Simulation summary

mBJ run on orthorhombic ordered Si0.5Sn0.5 (Pnnm) finished: computed smallest direct gap = 1.192 eV